Computed values

Crystal; Space group; Case; Functional; Remark; Result
cubic CaF2; -; substitutional oxygen impurity at the fluorine site (O_F), 1 in every 32 substituted; r²SCAN; -; substitution energy 4.96 eV
SnGe2Si7; P1; -; GGA-PBE; -; cell volume per atom 22.4 Å³/atom
ferroelectric orthorhombic HfO2 (100) surface; -; 10.5 Å slab; PW91; doubtful: the cells may differ in a second way, such as a distortion that only some of them made, so their differences needn't come from the stated change; specific surface energy 1.31 J/m²
Ga3NAs2; P3m1; Se substituting for As (site 2 of 2), 1 in 8; GGA-PBEsol; -; "unit-cell parameter a 3.758 Å; c-axis lattice parameter 9.275 Å; average distance from the impurity site to the 4 nearest atoms 2.489 Å; ΔV/V (per-atom volumes) 0.825 %"
NbWS4; R3m; substitutional iron impurity at the niobium site (Fe_Nb), 1 in every 4 substituted; GFN1-xTB (tight binding); -; average DOS within approximately ±0.4 eV of the Fermi level 0.301 states/eV per atom
ordered Mg0.5Zn0.5Cl2; P2/m; neutral magnesium on the zinc site (Mg_Zn), 24-atom supercell, elemental reference states; PBE+D4; doubtful: it includes the strain energy of another functional's geometry; formation energy E_f -2.04 eV
PtCuSn2; P-3m1; -; LDA; -; ΔE_f -0.35 eV per atom
Rb2SnBr3Cl3; Fmm2; -; HSEsol; doubtful: it includes the strain energy of another functional's geometry; mixing energy relative to Rb2SnCl6 and Rb2SnBr6 in the Fm-3m structure 4.578 meV/atom
chalcopyrite CuInSe2 (110) surface; -; 12.2 Å slab; r²SCAN; doubtful: it includes the strain energy of another functional's geometry; specific surface energy 0.42 J/m²
Ga4SbAs3; P-43m; -; GGA-PBE; -; ΔE_f -0.28 eV per atom
TiWN; Cm; -; LDA; -; "unit-cell parameter a 5.060 Å; b lattice parameter 8.777 Å; c-axis lattice parameter 4.726 Å; conventional unit-cell parameter β 90.22 degrees"
ordered In0.75Ga0.25Se; Pm; -; PBE+D3(BJ); -; cell volume per atom 27.9 Å³/atom